| Formula | Space group | System | Functional | Result |
|---|---|---|---|---|
| tetragonal Nb₅Al₃(101) slab | I4/mcm | 6.8 Å thick layer | PBEsol | vacuum work function 4.43 eV |
| NaBa3Ru2O9 | P-3m1 | Cs substituting for Ba (site 1 of 2), 1 in 6 | r²SCAN | energy of substitution 4.65 eV |